Relaxed structures from a DFT study of the reaction H2O* → OH* + H* on Rh(211) precovered with 1.7 hfac per nm²

They can include metastable forms and reference structures, such as a clean host or a free molecule. Learned potentials proposed many of the starting structures, and made any amorphous part.

A slab (C15F18H3O6Rh120), relaxed in rev-vdW-DF2 with the first 60 atoms held:
162
Lattice="13.4753 0 0 -2.6951 13.2031 0 0 0 27.5" pbc="T T F"
Rh 6.738 0 6
Rh -0.27 1.32 6
Rh 6.199 2.641 6
Rh -0.808 3.961 6
Rh 5.66 5.281 6
Rh -1.347 6.601 6
Rh 5.121 7.922 6
Rh -1.887 9.242 6
Rh 4.582 10.562 6
Rh -2.426 11.883 6
Rh 2.156 0.44 6.778
Rh 8.624 1.76 6.778
Rh 1.617 3.081 6.778
Rh 8.085 4.401 6.778
Rh 1.078 5.721 6.778
Rh 7.546 7.042 6.778
Rh 0.539 8.362 6.778
Rh 7.007 9.682 6.778
Rh 0 11.002 6.778
Rh 6.468 12.323 6.778
Rh 11.05 0.88 7.556
Rh 4.043 2.2 7.556
Rh 10.511 3.521 7.556
Rh 3.504 4.841 7.556
Rh 9.972 6.161 7.556
Rh 2.965 7.482 7.556
Rh 9.433 8.802 7.556
Rh 2.426 10.122 7.556
Rh 8.894 11.443 7.556
Rh 1.887 12.763 7.556
Rh 0 0 8.334
Rh 6.468 1.32 8.334
Rh -0.539 2.641 8.334
Rh 5.929 3.961 8.334
Rh -1.078 5.281 8.334
Rh 5.39 6.601 8.334
Rh -1.617 7.922 8.334
Rh 4.851 9.242 8.334
Rh -2.156 10.562 8.334
Rh 4.312 11.883 8.334
Rh 8.894 0.44 9.112
Rh 1.887 1.76 9.112
Rh 8.355 3.081 9.112
Rh 1.347 4.401 9.112
Rh 7.816 5.721 9.112
Rh 0.808 7.042 9.112
Rh 7.277 8.362 9.112
Rh 0.27 9.682 9.112
Rh 6.738 11.002 9.112
Rh -0.269 12.323 9.112
Rh 4.312 0.88 9.89
Rh 10.78 2.2 9.89
Rh 3.773 3.521 9.89
Rh 10.241 4.841 9.89
Rh 3.234 6.161 9.89
Rh 9.702 7.482 9.89
Rh 2.695 8.802 9.89
Rh 9.163 10.122 9.89
Rh 2.156 11.443 9.89
Rh 8.624 12.763 9.89
Rh 6.178 2.637 10.648
Rh 12.107 6.596 10.65
Rh 5.106 7.914 10.643
Rh 13.187 1.318 10.65
Rh 12.643 3.959 10.655
Rh 5.64 5.27 10.656
Rh 11.559 9.239 10.652
Rh 4.562 10.558 10.651
Rh 11.029 11.881 10.652
Rh 4.019 13.199 10.65
Rh 2.141 0.435 11.391
Rh 8.598 1.758 11.394
Rh 1.59 3.08 11.402
Rh 8.062 4.399 11.421
Rh 1.056 5.718 11.391
Rh 7.519 7.026 11.423
Rh 0.505 8.359 11.401
Rh 6.994 9.675 11.393
Rh -0.028 10.994 11.395
Rh 6.451 12.316 11.39
Rh 11.055 0.885 12.184
Rh 4.045 2.199 12.189
Rh 10.522 3.52 12.228
Rh 3.504 4.871 12.216
Rh 9.966 6.156 12.195
Rh 2.965 7.49 12.178
Rh 9.427 8.816 12.233
Rh 2.424 10.127 12.209
Rh 8.9 11.451 12.211
Rh 1.897 12.727 12.223
Rh 0.016 0.017 13.013
Rh 6.467 1.314 13.023
Rh -0.533 2.655 13.019
Rh 5.936 3.954 13.023
Rh -1.064 5.286 13.024
Rh 5.382 6.598 13.015
Rh -1.618 7.925 13.013
Rh 4.868 9.234 12.992
Rh -2.16 10.586 13.02
Rh 4.33 11.881 13.016
Rh 8.86 0.43 13.678
Rh 1.881 1.765 13.691
Rh 8.351 3.039 13.683
Rh 1.358 4.416 13.703
Rh 0.778 7.032 13.681
Rh 7.269 8.366 13.69
Rh 0.211 9.684 13.685
Rh 6.706 10.985 13.682
Rh -0.282 12.328 13.692
Rh 7.795 5.718 13.766
Rh 4.261 0.888 14.42
Rh 3.736 3.496 14.424
Rh 2.666 8.779 14.426
Rh 10.735 2.158 14.469
Rh 10.221 4.829 14.495
Rh 3.184 6.176 14.51
Rh 9.697 7.487 14.451
Rh 9.123 10.13 14.46
Rh 2.113 11.437 14.511
Rh 8.567 12.759 14.48
O 7.35 5.401 15.844
C 3.46 8.219 16.342
C 11.654 0.453 16.377
F 0.442 1.216 16.41
O 11.232 1.714 16.368
C 10.348 5.862 16.434
O 3.433 6.884 16.379
O 9.849 7.085 16.4
F 5.83 7.961 16.45
F 5.111 10.016 16.396
C 8.105 4.649 16.506
C 9.547 4.648 16.543
F -0.911 6.756 16.532
C 2.202 8.939 16.496
O 8.856 10.314 16.517
O 2.774 11.346 16.465
C 7.975 12.568 16.509
C 1.934 10.371 16.587
F -0.448 9.985 16.726
H 1.354 8.299 16.764
C 4.815 8.768 16.829
F 10.889 12.284 16.77
H 6.981 12.953 16.77
F 12.352 4.607 16.901
C 13.068 0.317 16.955
H 10.011 3.808 17.069
C 11.754 5.807 17.062
C 8.247 11.248 17.073
F 0.274 12.014 17.132
F 7.908 2.365 17.19
F 6.081 3.567 17.197
C 0.576 10.71 17.25
C 7.402 3.607 17.416
F 4.803 8.802 18.184
F 13.038 0.552 18.289
F 11.669 6.048 18.392
C 7.735 10.96 18.505
F 0.641 10.415 18.571
F 7.615 3.907 18.716
F 6.514 11.507 18.698
F 7.665 9.649 18.753
F 8.589 11.523 19.394
